{"formula": "chalcopyrite CuGaSe2", "sg": "I-42d", "xc": "HSE06", "calculated band gap Eg [eV]": 1.30, "measured": "band gap 1.63 eV (chalcopyrite, 298 K, one of two listed values)"}
{"formula": "diamond (carbon)", "xc": "LDA", "calculated band gap Eg [eV]": 4.11, "measured": "band gap 5.5 eV (diamond, bulk)"}